DFT results

formula	symmetry	system	functional	remark	result
SbSBr	Pnma	+0.75% biaxial strain in the (001) plane	PET-OMAD-S+D3(BJ) (machine-learned potential)	-	energy relative to the unstrained cell 0.456 meV/atom; mean in-plane stress, positive in tension 0.399 GPa
ordered Cd₀.₅Zn₀.₅Te	P3m1, trigonal	+1.5% uniaxial strain along [11-20], other dimensions held	bond-order (force field)	-	energy relative to the unstrained cell 1.634 meV/atom; uniaxial stress, positive in tension 1.076 GPa
NbTaNa₂O₆	P4/mmm, tetragonal	-4.5% biaxial strain in the (001) plane, other dimensions held	PET-OMat-S (machine-learned potential)	-	energy relative to the unstrained cell 90.87 meV/atom; mean in-plane stress, positive in tension -28.78 GPa
In₂Pt₃	P6₃/mmc, hexagonal	-0.75% uniaxial strain along [0001]	LAK	-	energy relative to the unstrained cell 0.448 meV/atom; uniaxial stress, positive in tension -0.600 GPa
PtPdZrHfSi₂	Pmc2₁, orthorhombic	+0.8% biaxial strain in the (010) plane	DFT (PBEsol)	-	energy relative to the unstrained cell 2.159 meV/atom; mean in-plane stress, positive in tension 2.718 GPa
Hg2Zn6S7Se	P3m1	+2% biaxial strain in the (11-20) plane, other dimensions held	Stillinger-Weber (force field)	-	energy relative to the unstrained cell 9.178 meV/atom; mean in-plane stress, positive in tension 3.214 GPa
ilmenite-type NbNaO₃	R3̄, rhombohedral	-2% uniaxial strain along [11-20]	DFT (PBE)	-	energy relative to the unstrained cell 2.320 meV/atom; uniaxial stress, positive in tension -2.748 GPa
Sn4Se3STe4	-	sheet, +2% biaxial strain in its plane	DFT (PBE)	doubtful	energy relative to the unstrained cell 6.438 meV/atom
NbTaO₅	P2₁/m, monoclinic	+1.2% biaxial strain in the (001) plane	DFT (PBEsol)	-	energy relative to the unstrained cell 5.603 meV/atom; mean in-plane stress, positive in tension 5.675 GPa
AuNi₃	R3̄m, rhombohedral	+0.75% shear strain between [1-100] and [11-20]	SevenNet-l3i5 (machine-learned potential)	-	energy relative to the unstrained cell 0.137 meV/atom; shear stress 0.446 GPa
ordered HgSe₀.₅Te₀.₅	P3m1, trigonal	-1.2% uniaxial strain along [11-20]	Stillinger-Weber (force field)	-	energy relative to the unstrained cell 0.618 meV/atom; uniaxial stress, positive in tension -0.527 GPa
AuCu3Ge4	P2/m	+1.5% uniaxial strain along [100]	PET-OMat-S (machine-learned potential)	-	energy relative to the unstrained cell 1.290 meV/atom; uniaxial stress, positive in tension 1.586 GPa
GaInCu₂O₄	P6̄m2, hexagonal	+1.5% uniaxial strain along [0001], other dimensions held	SevenNet-l3i5+D3(BJ) (machine-learned potential)	-	energy relative to the unstrained cell 3.562 meV/atom; uniaxial stress, positive in tension 6.011 GPa
AgScRb₂Cl₆	P4/mmm, tetragonal	+3% uniaxial strain along [110]	SevenNet-l3i5 (machine-learned potential)	-	energy relative to the unstrained cell 1.763 meV/atom; uniaxial stress, positive in tension 0.614 GPa
Fe3Co5	Pmm2	-0.8% biaxial strain in the (010) plane	PET-OMat-S (machine-learned potential)	-	energy relative to the unstrained cell 3.244 meV/atom; mean in-plane stress, positive in tension -6.844 GPa
ordered HgCl₀.₅I₀.₅	I4mm, tetragonal	+2% uniaxial strain along [110]	rev-vdW-DF2	-	energy relative to the unstrained cell 0.944 meV/atom; uniaxial stress, positive in tension 0.531 GPa
GaInO₃	R3̄, rhombohedral	+2% biaxial strain in the (0001) plane	r2SCAN+rVV10	-	energy relative to the unstrained cell 10.94 meV/atom; mean in-plane stress, positive in tension 7.788 GPa
wurtzite ZnS	-	+1% biaxial strain in the (10-10) plane	DFT (PBE)	-	energy relative to the unstrained cell 1.357 meV/atom; mean in-plane stress, positive in tension 1.252 GPa
hexagonal-diamond Ge	P63/mmc	+1.2% biaxial strain in the (0001) plane	DFT (LDA)	-	energy relative to the unstrained cell 3.429 meV/atom; mean in-plane stress, positive in tension 2.088 GPa
CSi₃	R3m, rhombohedral	-2.4% biaxial strain in the (0001) plane	MEAM (force field)	doubtful: it relaxed to a cell whose proportions differ from the given one's by over 8%	energy relative to the unstrained cell 13.90 meV/atom; mean in-plane stress, positive in tension -6.266 GPa
K4Na4SiGe3As8	C2	-3.6% biaxial strain in the (001) plane, other dimensions held	PET-OMat-S (machine-learned potential)	-	energy relative to the unstrained cell 12.52 meV/atom; mean in-plane stress, positive in tension -2.104 GPa
GeSi2O6	C2	-2.4% biaxial strain in the (001) plane	DFT (PBEsol)	-	energy relative to the unstrained cell 4.421 meV/atom; mean in-plane stress, positive in tension -1.966 GPa
Cu3AsS4	Pmn21	-1.6% biaxial strain in the (001) plane	PBEsol+D3(BJ)	-	energy relative to the unstrained cell 4.603 meV/atom; mean in-plane stress, positive in tension -2.701 GPa
Na₂CO₃	C2/m, monoclinic	+1.2% biaxial strain in the (100) plane	MACE-MPA-0 (machine-learned potential)	-	energy relative to the unstrained cell 0.969 meV/atom; mean in-plane stress, positive in tension 1.042 GPa
Cr₄GaCuS₈	F4̄3m, cubic	+2% uniaxial strain along [111], other dimensions held	MACE-MPA-0 (machine-learned potential)	-	energy relative to the unstrained cell 3.117 meV/atom; uniaxial stress, positive in tension 2.784 GPa
Li₅AuCl₆	R3, rhombohedral	+1.2% uniaxial strain along [0001]	DFT (PBE)	-	energy relative to the unstrained cell 0.169 meV/atom; uniaxial stress, positive in tension 0.293 GPa
InScY₂N₄	C2/m, monoclinic	-2.4% uniaxial strain along [001]	DFT (PBEsol)	-	energy relative to the unstrained cell 6.538 meV/atom; uniaxial stress, positive in tension -6.694 GPa
HfPtSe4	P2/m	-3.6% biaxial strain in the (100) plane, other dimensions held	PBE+D3(BJ)	-	energy relative to the unstrained cell 25.40 meV/atom; mean in-plane stress, positive in tension -5.273 GPa
AlN	-	-1% biaxial strain in the (0001) plane	MACE-MPA-0 (machine-learned potential)	-	energy relative to the unstrained cell 2.967 meV/atom; mean in-plane stress, positive in tension -4.543 GPa
Ge₂N₂O	Cmc2₁, orthorhombic	+2.4% uniaxial strain along [001]	PET-OMat-S (machine-learned potential)	-	energy relative to the unstrained cell 5.576 meV/atom; uniaxial stress, positive in tension 5.230 GPa
Ti₇C₃N₄	R3m, rhombohedral	-0.75% biaxial strain in the (11-20) plane	PET-MAD-S 1.6 (machine-learned potential)	-	energy relative to the unstrained cell 1.765 meV/atom; mean in-plane stress, positive in tension -3.940 GPa
GeSi₁₁	Cm, monoclinic	+2.4% biaxial strain in the (001) plane	PET-MAD-S 1.6 (machine-learned potential)	-	energy relative to the unstrained cell 11.82 meV/atom; mean in-plane stress, positive in tension 3.788 GPa